Calculated properties

## ZrNb₃O₆ [R3̄]
PBE results
magnetization M: 0.00 μB per atom

## YbPt2 [Fd-3m]
r2SCAN results
magnetization M: 0.00 μB per atom

## CaGdAu2Ge2 [P3m1]
r2SCAN results
magnetization M: 0.00 μB per atom

## TlBa2InS4 [Ama2]
r²SCAN+rVV10 results
magnetization M: 0.00 μB per atom

## Hf₃Ni₄Sb₄ [Amm2]
r²SCAN+rVV10 results
magnetization M: 0.00 μB per atom

## TlSrFe₄O₇ [R3m]
r2SCAN results
magnetization M: 0.69 μB per atom

## CsTlSrTe₃ [Cmcm]
PBE results
magnetization M: 0.00 μB per atom

## RbInTe₂ [I4/mcm]
r2SCAN results
magnetization M: 0.00 μB per atom

## NaTlW2O8 [I-4]
r2SCAN results
magnetization M: 0.00 μB per atom

## K₃CuO₃ [Cmcm]
r2SCAN results
magnetization M: 0.00 μB per atom

## ScTiGe [P4/nmm]
PBE results
magnetization M: 0.00 μB per atom

## La₂BiI₂ [P3̄m1]
r2SCAN results
magnetization M: 0.00 μB per atom

## ordered Rb₀.₅Li₀.₅LuO₂ [R3m]
r2SCAN results
magnetization M: 0.00 μB per atom

## pyrochlore Sm₂Tc₂O₇
r2SCAN results
remark: 4f moments left out
magnetization M: 0.00 μB per atom

## CsTaWO6 [Imma]
PBE results
magnetization M: 0.00 μB per atom

## Si4As2S11 [C2]
r2SCAN results
magnetization M: 0.00 μB per atom

## Sr₂PdO₃ [Immm]
HSE06 results
magnetization M: 0.00 μB per atom

## La₆Mg₇Ag₅ [P6̄2m]
PBE results
magnetization M: 0.00 μB per atom

## Ca₂Ni₂O₅ [Pbam]
r²SCAN+U results
magnetization M: 0.22 μB per atom

## Li₇N₂F [R3m]
HSE06 results
magnetization M: 0.00 μB per atom

## BaCoS2 [P21/m]
r²SCAN+rVV10 results
magnetization M: 0.00 μB per atom

## Si2B11O10S7 [P-3]
r²SCAN+rVV10 results
magnetization M: 0.00 μB per atom

## PbLu₂Se₄ [I4₁/amd]
HSE06+D3 results
magnetization M: 0.00 μB per atom

## trifluorophosphine oxide [P3̄m1]
r²SCAN+D4 results
magnetization M: 0.00 μB per atom